First-principles data

Crystal, Method, Remark, Standard deviation over sites of the transition level (+1/-1) [eV], Standard deviation over sites of the transition level above valence band (+1/-1) [eV]
N_O in a-InGaZnO4 (cooling rate 3 K/ps), DD-PBE0, "a learned potential made the glass; not checked against measurements, and a related check on crystals missed", 0.21, 0.21